{"formula": "HF-induced splitting of the Si–N bond in a water-solvated silicon nitride cluster (Si(NHSiH₃)₂(NH₂)-NHSiH₃)", "case": "3 further explicit waters, etchant at 1 mol/L, associative path", "xc": "ωB97M-V/SMD//B3LYP-D4", "remark": "this method missed its lab check", "relative electronic energy of intermediate 3 (adduct, separated reactants as zero) [kJ mol⁻¹]": -77.7, "electronic energy of INT4 (adduct) relative to the separated reactants [kJ mol⁻¹]": -80.2, "electronic energy of the fourth transition state (Si–N bond breaking) with respect to the isolated reactants [kJ mol⁻¹]": -67.1}